Calculated properties

Task: estimate the TASK result for N_O near the a-HfO₂/a-InGa₃Zn₂O₈ interface (a-InGa₃Zn₂O₈ side of interface 1, d = 6.4 Å) (remark: one site in one model; shallow levels aren't counted).
Answer: stable charge state q at E_F = E_V (amorphous InGa₃Zn₂O₈) 1 e and equilibrium charge state at E_F = E_C in a-InGa₃Zn₂O₈ -1 e

Q: What does TASK give for V_O near the a-Al₂O₃/a-InGa₃Zn₂O₈ interface (5.0 Å from interface 2 in a-InGa₃Zn₂O₈, coordinated by 2 Ga and 2 Zn) (remark: one site in one model; shallow levels aren't counted; a lower structure may be missing)?
A: The stable charge state q at E_F = E_V (amorphous InGa₃Zn₂O₈) is 2 e and the equilibrium charge state at E_F = E_C in a-InGa₃Zn₂O₈ is 0.00 e.